{"compound": "TaTi5Pt2", "space_group": "P-4m2, tetragonal", "system": "on the lattice of TaTi5Fe2", "method": "vdW-DF-cx", "computed bandgap energy [eV]": 0.00}
{"compound": "Mg3S2Se", "space_group": "R3m", "method": "r2SCAN0", "computed lowest direct bandgap [eV]": 4.870}
{"compound": "Nb3AlN2", "space_group": "P6_3/mmc, hexagonal", "method": "r2SCAN meta-GGA", "DOS near EF (about ±0.4 eV) [states/eV per atom]": 0.572}
{"compound": "Mg3In2Ga3", "space_group": "Immm, orthorhombic", "method": "PET-OMAD-S (machine-learned potential)", "remark": "without LO-TO splitting", "maximum zone-center phonon frequency (no LO-TO splitting) [1/cm]": 244}